| compound | space group | method | result | experiment |
|---|---|---|---|---|
| AgPO3 | P212121 | r2SCAN+rVV10 | density 4.47 g/cm³; energy above competing phases 46 meV/atom; cohesive energy 4.74 eV/atom | - |
| TaO | Pm-3m, cubic | r²SCAN | density 13.17 g/cm³; energy above competing phases 23 meV/atom; cohesive energy 7.56 eV/atom; states at Fermi level 0.27 per eV per atom | - |
| Ag2CdI4 | I-4, tetragonal | r2SCAN+rVV10 | density 5.45 g/cm³; energy above competing phases 18 meV/atom; cohesive energy 2.37 eV/atom | - |
| MnO(OH) | Cm | r²SCAN | density 3.95 g/cm³; energy above competing phases 31 meV/atom; cohesive energy 4.49 eV/atom | MnO(OH) (phase not stated): density 4.3 g/cm³ |
| PbNb2CCl2 | P-3m1, trigonal | r2SCAN+rVV10 | density 6.57 g/cm³; energy above competing phases 89 meV/atom; cohesive energy 5.45 eV/atom; states at Fermi level 0.34 per eV per atom | - |
| Ti2Si | I4/mcm, tetragonal | r²SCAN | density 4.44 g/cm³; energy above competing phases -1 meV/atom; cohesive energy 5.39 eV/atom; states at Fermi level 0.43 per eV per atom | - |
| ZrGa3 | I4/mmm, tetragonal | r²SCAN | density 7.25 g/cm³; energy above competing phases 12 meV/atom; cohesive energy 4.06 eV/atom; states at Fermi level 0.26 per eV per atom | - |
| MgPd2Be | P4/mmm, tetragonal | r²SCAN | density 7.59 g/cm³; energy above competing phases 22 meV/atom; states at Fermi level 0.22 per eV per atom | - |
| BeSn(BO3)F | P3, trigonal | r2SCAN+rVV10 | density 4.02 g/cm³; cohesive energy 5.82 eV/atom | - |
| MgAu2O4 | P2/m, monoclinic | r²SCAN | density 7.32 g/cm³; cohesive energy 3.69 eV/atom | - |
| NaCu2NbS4 | Ama2, orthorhombic | r²SCAN | density 3.22 g/cm³; energy above competing phases 24 meV/atom; cohesive energy 4.28 eV/atom | - |
| Mg2Ir3Al | P63/mmc | r²SCAN | density 11.36 g/cm³; energy above competing phases 128 meV/atom; cohesive energy 5.24 eV/atom; states at Fermi level 0.53 per eV per atom | - |
| ordered Rb0.25K0.75Te | P-6m2, hexagonal | r²SCAN | density 3.32 g/cm³; energy above competing phases 4 meV/atom; cohesive energy 2.56 eV/atom | - |
| ordered Ta0.5Nb0.5B2 | Immm, orthorhombic | r²SCAN | density 9.57 g/cm³; energy above competing phases 29 meV/atom; cohesive energy 7.25 eV/atom; states at Fermi level 0.32 per eV per atom | - |
| LuPt2B | P6222, hexagonal | r²SCAN | density 15.17 g/cm³; energy above competing phases -77 meV/atom; cohesive energy 6.55 eV/atom; states at Fermi level 0.19 per eV per atom | - |
| CsPbAsO4 | C2, monoclinic | r²SCAN | density 4.66 g/cm³; energy above competing phases 93 meV/atom; cohesive energy 4.09 eV/atom | - |
| LiInGa | Pmma | PBEsol | density 5.59 g/cm³; states at Fermi level 0.29 per eV per atom | - |
| NaBa3N | P63/mmc, hexagonal | r2SCAN+rVV10 | density 3.49 g/cm³; energy above competing phases -23 meV/atom; cohesive energy 2.94 eV/atom; states at Fermi level 0.68 per eV per atom | - |
| Li2PdPtH2 | Cmmm, orthorhombic | r²SCAN | density 8.92 g/cm³; energy above competing phases 14 meV/atom; cohesive energy 3.40 eV/atom; states at Fermi level 0.21 per eV per atom | - |
| CsPbSb | Imm2, orthorhombic | r2SCAN+rVV10 | density 6.27 g/cm³; energy above competing phases 16 meV/atom; cohesive energy 2.67 eV/atom | - |
| Li3In2Pb | P-3m1, trigonal | r²SCAN | density 6.28 g/cm³; energy above competing phases 29 meV/atom; cohesive energy 2.38 eV/atom; states at Fermi level 0.29 per eV per atom | - |
| K2MgRuH6 | P-3m1, trigonal | rev-vdW-DF2 | density 2.38 g/cm³; energy above competing phases -33 meV/atom | - |
| α-SrUO4 | - | r²SCAN | density 7.86 g/cm³; cohesive energy 6.55 eV/atom | - |
| TlPdTe | P213, cubic | r²SCAN | density 9.58 g/cm³; energy above competing phases 80 meV/atom; cohesive energy 3.10 eV/atom; states at Fermi level 0.40 per eV per atom | - |